First-principles data

ordered Ba<sub>0.5</sub>Sr<sub>0.5</sub>O<sub>2</sub> (No. 123), 1/1 SL
functional: PW91
hole effective mass (harmonic mean over directions): 2.630 m_0

NaLaSn2O6 (P4/mmm)
functional: DFT-LDA
remark: doubtful
hole effective mass (harmonic mean over directions): 2.200 m_0

Al<sub>2</sub>As<sub>2</sub>In<sub>2</sub>PSb (No. 25), 1/1 SL
functional: DFT (PBE)
remark: doubtful
hole effective mass (harmonic mean over directions): 0.350 m_0

lithium aluminum disulfide (No. 156)
functional: DFT (PBEsol)
remark: doubtful
hole effective mass (harmonic mean over directions): 0.942 m_0

CdMg3Se2S2 (Pm), 2 + 2 superlattice
functional: DFT (PBEsol)
hole effective mass (harmonic mean over directions): 0.626 m_0

Na<sub>2</sub>NbO<sub>6</sub>Ta (No. 146)
functional: DFT (r2SCAN)
remark: doubtful
hole effective mass (harmonic mean over directions): 4.375 m_0

chalcopyrite ZnGeAs2 (I-42d)
functional: mBJ
hole effective mass (harmonic mean over directions): 0.162 m_0
lab value: hole mass 0.4 m_e (chalcopyrite)

CdZnSeS (P3m1)
functional: DFT (PBEsol)
hole effective mass (harmonic mean over directions): 0.246 m_0

AlB<sub>2</sub>N<sub>4</sub>Sc (No. 156), 1/1 SL
functional: DFT (PBE)
hole effective mass (harmonic mean over directions): 0.800 m_0

CsCl-type rubidium bromide
functional: r2SCAN+SOC
remark: doubtful
hole effective mass (harmonic mean over directions): 1.246 m_0

HfGeZr2O8 (P1), 1 + 1 superlattice
functional: DFT (PBE)
remark: doubtful
hole effective mass (harmonic mean over directions): 1.826 m_0

Bi2ScAlO6 (R3), 1 + 1 superlattice
functional: DFT (PBEsol)
remark: doubtful
hole effective mass (harmonic mean over directions): 1.998 m_0

ordered Sc<sub>0.5</sub>In<sub>0.5</sub>N (No. 156), 2/2 SL
functional: DFT (r2SCAN)
hole effective mass (harmonic mean over directions): 0.631 m_0

Cs2LiBi (Cmcm)
functional: DFT (PBE)
remark: doubtful
hole effective mass (harmonic mean over directions): 2.483 m_0

gallium nitride
functional: GLLB-SC
hole effective mass (harmonic mean over directions): 0.400 m_0
lab value: hole mass 0.8 m_e (wurtzite)

lithium gallium selenide (No. 164)
functional: DFT (PBEsol)
hole effective mass (harmonic mean over directions): 0.397 m_0
highest zone-center phonon frequency of the computed cell: 324.9 cm-1

Zn2SSe (P-4m2)
functional: LAK
hole effective mass (harmonic mean over directions): 0.380 m_0

MoSSeTe<sub>2</sub>W (No. 156), 2/2 SL
functional: PBE+D3(BJ)
remark: doubtful: the gap is so narrow that the bands may be inverted
hole effective mass (harmonic mean over directions): 1.089 m_0

aluminum arsenide
functional: PBE+D3(BJ)
hole effective mass (harmonic mean over directions): 0.237 m_0

AlGaO<sub>8</sub>P<sub>2</sub> (No. 5), 1/1 SL
functional: DFT-LDA
hole effective mass (harmonic mean over directions): 3.008 m_0

AlInP<sub>2</sub>S<sub>2</sub>Zn<sub>2</sub> (No. 160), 2/2 SL
functional: BLYP
hole effective mass (harmonic mean over directions): 0.293 m_0

Cd<sub>4</sub>S<sub>2</sub>SeTe (No. 6), 1/1 SL
functional: WC
remark: doubtful: the gap is so narrow that the bands may be inverted
hole effective mass (harmonic mean over directions): 0.145 m_0

ordered Si<sub>0.5</sub>Ge<sub>0.5</sub>C<sub>3</sub> (No. 115), 1/1 SL
functional: GFN1-xTB (tight binding)
hole effective mass (harmonic mean over directions): 0.746 m_0
isotropic shear modulus μ (Hill approximation): 209.4 GPa
Young's modulus (Voigt–Reuss–Hill average): 510.5 GPa
elastic stiffness coefficient c<sub>11</sub>: 576.1 GPa
elastic stiffness coefficient c<sub>12</sub>: 89.73 GPa
elastic stiffness coefficient c<sub>13</sub>: 199.8 GPa

Sn2Ge2SSeTe2 (Pm), 4 + 4 superlattice
functional: GLLB-SC
hole effective mass (harmonic mean over directions): 0.199 m_0

aluminum nitride (No. 216)
functional: DFT (PBE)
hole effective mass (harmonic mean over directions): 0.647 m_0

Sr2ZrTiO6 (P4/mmm), 1 + 1 superlattice
functional: PBEsol+U
remark: doubtful
hole effective mass (harmonic mean over directions): 1.367 m_0

Zn2GeSe2S2 (Fmm2), 1 + 1 superlattice
functional: PBE+D3+U
remark: doubtful
hole effective mass (harmonic mean over directions): 0.424 m_0

LiS<sub>2</sub>Sc (No. 187)
functional: DFT (PBEsol)
hole effective mass (harmonic mean over directions): 0.719 m_0

GeSeSnTe (No. 26)
functional: DFT (r2SCAN)
hole effective mass (harmonic mean over directions): 0.310 m_0

InBN2 (P3m1)
functional: WC
hole effective mass (harmonic mean over directions): 0.381 m_0

wurtzite ZnTe (P63mc)
functional: DFT (PBE)
hole effective mass (harmonic mean over directions): 0.210 m_0
lab value: ZnTe (zincblende, F-43m): hole mass 0.65 m_e

ordered SnS<sub>1.5</sub>Te<sub>0.5</sub> (No. 5)
functional: GLLB-SC
remark: doubtful
hole effective mass (harmonic mean over directions): 0.761 m_0